compound, symmetry, theory, result
TaCoIr, C2/m, r²SCAN, Co spin moment magnitude (with SOC) 1.67 Bohr magnetons; net spin moment with SOC 1.43 μB per formula unit
CeU2O6, Immm, r2SCAN+U, average Bader volume per Ce atom 15.4 Å3; average Bader volume per U atom 15.8 Å3; average Bader volume per O atom 12.5 Å3